According to transition-state theory on rev-vdW-DF2//r2SCAN+rVV10, the reaction [C4H12NSi]* + RuCpEt(CO)2 → [C4H12NSi]Ru(C5H5)Et(CO)* + CO (RuCpEt(CO)2 = dicarbonyl(cyclopentadienyl)(ethyl)ruthenium) at a full inhibitor layer of bis(dimethylamino)dimethylsilane (bound by SiMe2(NMe2)2 + H* → SiC4H12N* + C2H7N; 0.7 per nm²) on methylated a-SiO2 (SiOCH model) with 2.8 Si-CH3 and 1.4 OH per nm² (lateral cell area 1.45 nm², under 10 Pa of gas) (remark: not checked against measurements; from a constrained structure, not a true saddle; one patch of a glass that a learned potential made; the slab may have a lower form; with estimated vibrations) has a log10 of the net rate per site in s⁻¹ at 150 °C, ignoring competing reactions of -24.4, a log10 of the net rate per site in s⁻¹ at 250 °C, ignoring competing reactions of -20.0 and a log10 of the net rate per site in s⁻¹ at 350 °C, ignoring competing reactions of -17.1.